| Formula | Symmetry | Method | Remark | Result |
|---|---|---|---|---|
| ordered Cd0.25Zn0.75S | P-43m | HSEsol | - | magnetic moment 0.00 μB/atom |
| CsNbCl6 | F-43m | the RPA on formation and cohesion (on PBE's orbitals) | - | formation energy by the RPA -1.63 eV per atom; cohesive energy by the RPA 3.38 eV per atom |
| Ce2Ni2Zn | Immm | DFT-r2SCAN | - | largest atomic moment 0.63 μB; magnetisation 0.00 T; size of the spin polarisation at Fermi level 0.0 %; lead of parallel spins over the best other order -10 meV per magnetic atom |
| TlSnF3 | Cm | r2SCAN+rVV10 | - | shear modulus 8 GPa; Young's modulus 22 GPa |
| YNiGa2 | Cmcm | DFT-PBE | - | density 6.82 g/cm³; energy above competing phases -40 meV/atom; cohesive energy 4.21 eV/atom; states at Fermi level 0.41 per eV per atom |
| USb2O6 | C2/m | r2SCAN+D4 | - | share of Sb s in the valence edge 27 % |
| Fe3Ti5O12 | P1 | r2SCAN+U | - | magnetic moment 0.50 μB/atom |
| Li3Cu2SbO6 | C2/m | DFT-r2SCAN | - | magnetic moment 0.00 μB/atom |
| IrS2 | Pnnm | DFT-r2SCAN | the magnetic order is undecided | largest atomic moment 0.18 μB; magnetisation 0.00 T; size of the spin polarisation at Fermi level 0.0 %; lead of parallel spins over the best other order -3 meV per magnetic atom |
| NiMn2Cr2O8 | P1 | DFT-r2SCAN | the magnetic order is undecided | largest atomic moment 2.39 μB; magnetisation 0.19 T |
| GaNbO4 | C2/m | DFT-r2SCAN | - | density 5.04 g/cm³; energy above competing phases -11 meV/atom; cohesive energy 6.00 eV/atom |
| BaMg(SO4)2 | P-3 | G₀W₀@r2SCAN | - | least direct gap by G0W0 from r2SCAN 9.93 eV; excess of the least direct gap over the band gap by G0W0 from r2SCAN 0.26 eV |